Computed values

[r2SCAN+rVV10] NbCr2Se6 (C2/m, no. 12), neutral Se vacancy (V_Se) (next to 3 Cr), 27-atom supercell, referenced to the pure elements: formation enthalpy = 1.56 eV
[HSE] Nb5Ge (Cmmm, no. 65), neutral Nb vacancy (V_Nb) (site 2 of 3), Ge-rich case, periodic cell with 24 atoms (remark: doubtful: it includes the strain energy of another functional's geometry): formation enthalpy = 3.19 eV